When Si on Hf's site next to Ti on Hf's site in monoclinic HfO2 (space group P21/c) (charge -1, spin 1/2, about C1 symmetry, nucleus: O with 1 Ti at 2.12 Å and 3 Hf at 2.13 to 2.21 Å, 2.12 Å from the atom with the most spin) is calculated with r²SCAN on HSE06 geometries (remark: in a test radical the isotropic part was over 25% off the all-electron value), the ¹⁷O A<sub>iso</sub> is 0.99 MHz and the uniaxial hyperfine constant b of the oxygen-17 nucleus (A∥ = a + 2b) is -2.63 MHz.

When the (C<sub>Al</sub>–Mg<sub>Al</sub>) defect complex in sapphire (Al<sub>2</sub>O<sub>3</sub>) (charge +1, spin 1/2, about C1 symmetry, nucleus: O with 3 Al at 1.77 to 1.87 Å, 2.61 Å from the atom with the most spin) is calculated with HSE06, the ¹⁷O A<sub>iso</sub> is -7.99 MHz, the uniaxial hyperfine constant b of the oxygen-17 nucleus (A∥ = a + 2b) is -5.80 MHz, the e²qQ/h for ¹⁷O is 3.87 MHz, the EFG asymmetry parameter η is 0.28, the spin density integrated over the atom's Voronoi cell is 0.031 electrons and the atomic s spin population ρ<sub>s</sub> (PAW sphere) is 0.001 electrons.